{"compound": "Al2CuHf2Ni3", "space_group": "P3m1, trigonal", "system": "neutral Ni_i, 32-atom cell", "method": "r²SCAN", "largest atomic shift in the host crystal [Å]": 0.355}
{"compound": "B2Co9Ge4", "space_group": "I-42m, tetragonal", "system": "neutral Co_i, 30-atom cell", "method": "r²SCAN", "largest atomic shift in the host crystal [Å]": 0.288}
{"compound": "AlLaO6Pt", "space_group": "P312, trigonal", "system": "neutral Pt_i, 27-atom cell", "method": "r²SCAN", "largest atomic shift in the host crystal [Å]": 0.361}
{"compound": "Al3Ga3N7Sc", "space_group": "Cm, monoclinic", "system": "neutral H_i, 42-atom cell", "method": "r²SCAN", "largest atomic shift in the host crystal [Å]": 0.171}
{"compound": "ordered Sn0.4375Si0.0625Ge0.5", "space_group": "Cm, monoclinic", "system": "neutral v_Ge (site 5 of 8), 48-atom cell", "method": "r²SCAN", "largest atomic shift in the host crystal [Å]": 1.896}
{"compound": "sodium azide", "space_group": "R-3m, rhombohedral", "system": "neutral O_i, 32-atom cell", "method": "r²SCAN", "largest atomic shift in the host crystal [Å]": 1.228}
{"compound": "Ba2HfO6Sc", "space_group": "Fm-3m, cubic", "system": "neutral O_i, 30-atom cell", "method": "r²SCAN", "largest atomic shift in the host crystal [Å]": 0.680}
{"compound": "rock-salt silver(I) bromide", "space_group": "Fm-3m, cubic", "system": "neutral Cu_i, 32-atom cell", "method": "r²SCAN", "largest atomic shift in the host crystal [Å]": 0.210}